Nb1 Si1 Ta1 (Fmmm) by GGA-PBEsol (remark: without LO-TO splitting) => top optical phonon 429 cm-1
Pt7 V1 (I4/mmm) by HSE06 => calculated band gap 0.00 eV
YRh4B4 (P42/nmc), N substituting for B, 1 in 16 by r²SCAN => substitution energy 1.39 eV
Li2BeSiTe4 (I-4), Zn substituting for Li (site 1 of 2), 1 in 8 by PET-OMat-S+D3(BJ) (machine-learned potential) => substitution energy 1.43 eV
Ni1 Pb1 Th1 (F-43m), (110) slab, 11.6 Å slab by HSEsol+SOC => work function 3.61 eV
Bi4 Mg1 Rh2 (R-3m), Pb_Mg, 1 in every 4 substituted by GGA-PBEsol => density of states within about 0.4 eV of the Fermi level 0.503 states/eV per atom
Ga1 In2 P1 Sb2 (P3m1), (11-20) slab, 8.7 Å slab by HSEsol => calculated band gap 1.35 eV
Ca6 F1 N1 Si2 (Fm-3m) by PET-MAD-S 1.6 (machine-learned potential) => volume 21.6 Å³/atom
Cu1 Pd4 Sn1 (C2/m), v_Pd[0] (next to 2 Cu, 7 Pd and 3 Sn), 36-site supercell by GGA-PBEsol => density of states within about 0.4 eV of the Fermi level 0.479 states/eV per atom
VCu2, (101) film, about 10 Å thick ({331} on the underlying cubic axes) by LDA => work function 4.83 eV
Co2ZnSi (Fm-3m) by MACE-MPA-0 (machine-learned potential) => lowest optical phonon at the zone centre (negative if imaginary) 221.2 cm⁻¹
Br1 H1 K2 O1 (P2₁/m), (100) slab, 12.6 Å slab by PBE0@PBE => calculated band gap 5.67 eV
Cu1 O6 Ta2 (P-1), (100) slab, 14.6 Å slab by HSEsol (remark: not the ground state) => net moment 0.11 μB/atom
Al1 Ba1 Ga1 S3 Se1 (Aem2) by GGA-PBEsol => shear modulus (Hill average) 18.20 GPa, Young's modulus (Hill average) 46.23 GPa, highest zone-centre vibration of the computed cell 461.5 cm⁻¹, energy of mixing from BaGaAlS4 and BaGaAlSe4 in the P4/nbm structure 4.725 meV/atom, Poisson's ratio (Hill average) 0.270, longitudinal speed of sound in a polycrystal 3.910 km/s
Al1 Ir2 W1 (P4/mmm) by GGA-PBEsol => lowest optical phonon at the zone centre (negative if imaginary) 114.3 cm⁻¹
TiAuAl (I4mm), Si substituting for Al, 1 in 9 by SCAN (remark: doubtful: it includes the strain energy of another functional's geometry) => substitution energy 0.56 eV
Hg2 Se1 Te2 Zn1 (Cm), (010) slab, 8.8 Å slab by PBEsol+D3 => electron affinity 3.99 eV
Nb1 Rh1 (P4/mmm), Bi_Nb, 1 in every 16 substituted by r²SCAN => density of states within about 0.4 eV of the Fermi level 0.770 states/eV per atom
Al1 C1 Cr2 (R-3m), (11-20) slab, 8.4 Å slab by LDA (remark: doubtful: it includes the strain energy of another functional's geometry) => surface energy 3.21 J/m2
Cu2 H3 K1 O10 Se2 (C2/m), v_H[0] (2-fold site), 36-site supercell by PBEsol0 (remark: doubtful) => calculated widest gap near the Fermi level 2.819 eV, net spin moment of the cell 3 μB
BaSrSH2 (C2/m) by r2SCAN-L => energy of formation -1.30 eV/atom
scheelite-type ScVO4 (I41/a), (001) surface, 10.5 Å film by GGA-PBEsol => surface energy 0.62 J/m2
Cu2 Ge1 Pd6 (P-62m) by HSE03 => density of states within about 0.2 eV of the Fermi level 0.292 states/eV per atom
As3 Cd2 Cs1 Mg2 (Pmmm), Hg_Cd, 1 in every 8 substituted by TASK => calculated widest gap near the Fermi level 1.650 eV, calculated gap between filled and empty levels 1.650 eV
Al3 Fe2 Si1 (Fd-3m), Au_Fe, 1 in every 8 substituted by SCAN (remark: doubtful: the cells may be in different spin or electronic states, so their differences needn't come from the stated change) => density of states within about 0.4 eV of the Fermi level 0.455 states/eV per atom, net spin moment of the cell 3.29 μB
ZrNb4CrC6 (P2/m), neutral Zr-on-Nb antisite (site 2 of 2), 24-atom cell by GGA-PBEsol (remark: not the ground state) => mean outward shift of the defect site's first shell of neighbours 0.037 Å, largest shift of a host atom 0.043 Å
Ca1 Ni2 O5 (Pmmn), (100) slab, 3.6 Å slab by HSE06 => calculated band gap 2.84 eV
Heusler ZrNi₂Ga by rev-vdW-DF2 => density of states within about 0.2 eV of the Fermi level 0.796 states/eV per atom, mean Fermi velocity 3.254 10⁵ m/s
V2NiCu (P4/mmm) by r²SCAN => volume 11.9 Å³/atom
Ni1 Sn4 (Ccce) by r²SCAN => density of states within about 0.4 eV of the Fermi level 0.406 states/eV per atom
Nb5Ru6Pt (Immm) by r²SCAN => density of states within about 0.4 eV of the Fermi level 0.675 states/eV per atom
Ge7 Sn1 (R3), In_Ge (site 1 of 3), 1 in every 28 substituted by r²SCAN => lattice constant a 10.12 Å, lattice constant c 6.094 Å, mean distance from the doped site to its 4 nearest neighbours 2.694 Å, change in volume per atom 1.040 %